First-principles data

MgO in Fm-3m, Zr on Mg's site, charge 0, spin 1, about D4h symmetry, nucleus: Mg with 6 O at 2.10 to 2.13 Å, 3.0 Å from the atom with the most spin, mean of 8 alike
functional: DD-PBE0 on HSE06 geometries
remark: the isotropic part lacks core polarization
isotropic ²⁵Mg hyperfine coupling a: 0.59 MHz
axial ²⁵Mg hyperfine coupling b (A∥ = a + 2b): -0.20 MHz